r2SCAN+rVV10 run on a-SiO₂ with 4.1 OH/nm², reaction O-H* + SiMe3(NC4H8) → O-SiMe2(NC4H8)* + CH4 (first ligand exchange), cell cross-section 1.45 nm² parallel to the surface (remark: one patch of a glass that a learned potential made; the reference surface relaxed to a lower form) finished: net charge of the reacting O atom from Bader analysis of the transition state = -1.53 e, net charge of the reacting H atom from Bader analysis of the transition state = 0.41 e, net charge of the reacting Si atom from Bader analysis of the transition state = 2.97 e, net charge of the reacting C atom from Bader analysis of the transition state = -0.64 e
r2SCAN+rVV10 run on a-Al₂O₃ (7.2 OH/nm²), reaction OH* + EtSH → SEt* + H2O (EtSH = ethanethiol), cell footprint 1.11 nm² (remark: an unconfirmed saddle; one patch of a glass that a learned potential made; other bonds change too; the slab has a lower form) finished: qB(reacting O, TS) from Bader charge analysis = -1.29 e, qB(reacting S, TS) from Bader charge analysis = -0.67 e, qB(reacting H, TS) from Bader charge analysis = 0.53 e
r2SCAN+rVV10 run on a-HfO₂ (6.7 OH/nm²), reaction O-H* + Hf(MeCp)2Me(OMe) → O-Hf(MeCp)2(OMe)* + CH4 (Hf(MeCp)2Me(OMe) = methoxo(methyl)bis(methylcyclopentadienyl)hafnium) at a full inhibitor layer of bis(dimethylamino)dimethylsilane (bound by SiMe2(NMe2)2 + H* → SiC4H12N* + C2H7N; 1.7 per nm²), cell footprint 1.19 nm² (remark: a surface atom is drawn up, over an unknown barrier; an unconfirmed saddle; one patch of a glass that a learned potential made) finished: qB(reacting O, TS) from Bader charge analysis = -1.30 e, qB(reacting H, TS) from Bader charge analysis = 0.46 e, qB(reacting Hf, TS) from Bader charge analysis = 2.37 e, qB(reacting C, TS) from Bader charge analysis = -0.46 e